| Formula | Space group | Case | lab value | Theory | Remark | Formation energy [eV per atom] |
|---|---|---|---|---|---|---|
| trigonal ordered Cd₀.₂₅Zn₀.₇₅O | P3m1, #156 | - | - | PBEsol+D3 | doubtful: it includes the strain energy of another functional's geometry | -1.33 |
| hexagonal Cr₆CoCu | P6̄m2, #187 | - | - | WC | doubtful: it includes the strain energy of another functional's geometry | 0.29 |
| monoclinic TaNbO₅ | Pm, #6 | - | - | SevenNet-0 (machine-learned potential) | - | -2.72 |
| monoclinic SnGe₁₀Si | Pm, #6 | - | - | DFT (LDA) | - | 0.03 |
| CsCl-type silver(I) bromide | Pm3̄m, #221 | - | AgBr (cubic, Fm-3m): formation enthalpy -99.5 kJ/mol (293 K) | DFT (PBEsol) | - | -0.20 |
| orthorhombic palladium monogermanide | - | - | - | DFT (PBEsol) | - | -0.52 |
| trigonal InBN₂ | P3m1, #156 | - | - | DFT (PBEsol) | - | 0.04 |
| beta-chromic phosphate | - | - | - | DFT (PBEsol) | not the ground state | -2.17 |
| zircon-type BNbO₄ | - | - | - | DFT (LDA) | - | -3.16 |
| CaCu5-type LaCu₅ | P6/mmm, #191 | - | formation enthalpy -75.7 kJ/mol (298 K) | PET-OMAD-S (machine-learned potential) | - | -0.06 |
| tetragonal MgSn₅O₆ | P4mm, #99 | - | - | PBE+D3 | doubtful: it includes the strain energy of another functional's geometry | -1.46 |
| HfSSe | - | sheet | - | DFT (LDA) | - | -1.47 |
| orthorhombic ZrPtSi₂ | Pmc2₁, #26 | - | - | WC | doubtful: it includes the strain energy of another functional's geometry | -0.64 |
| hexagonal HfNbAlC | P6̄m2, #187 | P-6m2 order with 33% unlike pairs | - | DFT (PBE) | - | -0.66 |
| monoclinic MgSnO₂ | Cm, #8 | - | - | DFT (PBE) | - | -1.81 |
| hexagonal ordered PtSb₀.₅As₀.₅ | P6̄m2, #187 | - | - | DFT (PBE) | doubtful: it includes the strain energy of another functional's geometry | -0.29 |
| rhombohedral ordered ScIn₀.₅Ga₀.₅O₃ | R3, #146 | - | - | DFT (PBEsol) | - | -2.69 |
| orthorhombic K₂PbAs₂ | Ibam, #72 | - | - | DFT (PBE) | - | -0.27 |
| monoclinic ZnAl₆SiN₈ | Pm, #6 | - | - | DFT (r2SCAN) | doubtful: it includes the strain energy of another functional's geometry | -1.45 |
| ZrTa3Si4 | Pmmm | - | - | DFT (PBE) | doubtful: it includes the strain energy of another functional's geometry | -0.30 |
| monoclinic RuPtGeSi | P2₁, #4 | - | - | PET-OMat-S (machine-learned potential) | - | -0.39 |
| rhombohedral IGZO | R3m, #160 | - | - | DFT (PBE) | - | -1.62 |
| tetragonal cesium lead iodide dibromide | P4/mmm, #123 | - | - | DFT (r2SCAN) | - | -1.49 |
| Cd2GeSiO6 | R3 | - | - | SevenNet-0 (machine-learned potential) | - | -1.73 |